{"compound": "V5CrFe2", "space_group": "I4/mmm, #139", "method": "r2SCAN meta-GGA", "CIELAB lightness L*": 80, "CIELAB a* (+ red, − green)": -1, "colour coordinate b*": -1, "CIELAB chroma C*": 1}
{"compound": "La7Pt3", "space_group": "P6_3mc, #186", "method": "r2SCAN meta-GGA", "volume [Å^3/atom]": 30.7}
{"compound": "calcium stannate (CaSnO3)", "space_group": "C2/c, #15", "measured": "CaSnO3 (orthorhombic perovskite): band gap 4.4 eV", "method": "HSE06 hybrid DFT", "calculated electronic band gap [eV]": 4.00}
{"compound": "Ca2ZnGa3", "space_group": "Cm", "method": "r2SCAN meta-GGA", "unscreened Drude plasma energy [eV]": 3.80, "smallest eigenvalue of the unscreened plasma frequency tensor [eV]": 3.29, "first (lowest) plasmon energy [eV]": 13.10, "solar absorptance of an opaque sample [%]": 45, "visible light transmission (VLT) through a 10 nm film [%]": 16, "energy width ΔE of the hyperbolic window [eV]": 0.00}
{"compound": "Rb3SrNi2F9", "space_group": "P-3m1, #164", "method": "HSE06 hybrid DFT", "calculated smallest valence-to-conduction band separation at the same k-point [eV]": 6.52}
{"compound": "La2Bi4O9", "space_group": "P-3c1", "method": "HSE06 hybrid DFT", "calculated smallest valence-to-conduction band separation at the same k-point [eV]": 3.36, "calculated band gap in the presence of spin-orbit coupling [eV]": 2.70, "calculated lowest direct bandgap including spin-orbit interaction [eV]": 2.85}
{"compound": "Zr6CoRh", "space_group": "I4/mmm, #139", "method": "r2SCAN meta-GGA", "volume [Å^3/atom]": 20.1}
{"compound": "KCePuS4", "space_group": "Imma, #74", "method": "r2SCAN+rVV10", "net magnetization [T]": 0.27, "P(EF) [%]": 100}
{"compound": "KErIn2Br6", "space_group": "R3", "method": "HSE06 hybrid DFT", "remark": "4f levels left out", "calculated smallest valence-to-conduction band separation at the same k-point [eV]": 4.16}
{"compound": "Ba6PdPt2", "space_group": "P-31m", "method": "r2SCAN+rVV10", "real permittivity ε′ at 633 nm": -1.8, "ε″(633 nm)": 8.3}
{"compound": "Y2ScZn3", "space_group": "P4/mmm", "method": "r2SCAN meta-GGA", "ε2 at 3 eV excluding the intraband (Drude) term": 12, "ε2 at 5 eV excluding the intraband (Drude) term": 5.1}
{"compound": "TiCuZn", "space_group": "P4/nmm, #129", "method": "r2SCAN meta-GGA", "real permittivity ε′ at 633 nm": -6.7, "ε″(633 nm)": 32}
{"compound": "HfRu2IrB", "space_group": "P4/mmm, #123", "method": "r2SCAN meta-GGA", "ε2 at 3 eV excluding the intraband (Drude) term": 29, "ε2 at 5 eV excluding the intraband (Drude) term": 13}
{"compound": "hafnium tritelluride (HfTe3)", "space_group": "P2_1/m, #11", "method": "r2SCAN+rVV10", "C44 [GPa]": 19.3, "C55 [GPa]": 8.0, "C66 [GPa]": 13.9, "C15 [GPa]": -2.4, "C25 [GPa]": 0.1, "C35 [GPa]": 0.3}
{"compound": "Ag2CdGaF8", "space_group": "P2/m, #10", "method": "r2SCAN meta-GGA", "volume [Å^3/atom]": 14.3}
{"compound": "K2Co(CO3)2·4H2O", "space_group": "P21/c", "method": "r2SCAN+U+rVV10", "hull distance [meV per atom]": 0.0, "calculated density [g/cm³]": 2.39}
{"compound": "C2H8NBr", "space_group": "P21/m", "method": "r2SCAN+rVV10", "hole band mass in a direction inclined at 5° to [100] [mₑ]": 2.0, "hole eff. mass (b direction) [mₑ]": 9.0, "hole effective mass at 5° from the c* axis [mₑ]": 20}
{"compound": "Cs2CrAs2", "space_group": "Ibam", "method": "r2SCAN+rVV10", "nearest-neighbour bond length d(Cr–As) [angstrom]": 2.41, "nearest-neighbour bond length d(Cs–As) [angstrom]": 3.65}
{"compound": "Sc12MgNi6", "space_group": "Im-3, #204", "method": "r2SCAN meta-GGA", "number of interstitial electrons per formula unit": 0.67}
{"compound": "Sc3Rh4Cu", "space_group": "R-3m, #166", "method": "r2SCAN meta-GGA", "K0 [GPa]": 158}
{"compound": "Sc4MgPd2Zn", "space_group": "R-3m", "method": "r2SCAN meta-GGA", "ε2 at 0.5 eV excluding the intraband (Drude) term": 107, "ε2 at 0.75 eV excluding the intraband (Drude) term": 39, "ε2 at 1 eV excluding the intraband (Drude) term": 16, "ε2 at 1.25 eV excluding the intraband (Drude) term": 11, "ε2 at 1.5 eV excluding the intraband (Drude) term": 10, "ε2 at 2 eV excluding the intraband (Drude) term": 6.7}
{"compound": "CrFeRuGa", "space_group": "Imm2", "method": "r2SCAN meta-GGA", "volume [Å^3/atom]": 13.3}
{"compound": "Ag2V3TeS6", "space_group": "Amm2", "method": "r2SCAN meta-GGA", "ε2 at 3 eV excluding the intraband (Drude) term": 9.1, "ε2 at 5 eV excluding the intraband (Drude) term": 11}
{"compound": "Mn6ZnGe6", "space_group": "P6/mmm, #191", "method": "r2SCAN meta-GGA", "CIELAB lightness L*": 79, "CIELAB a* (+ red, − green)": -2, "colour coordinate b*": 2, "CIELAB chroma C*": 3}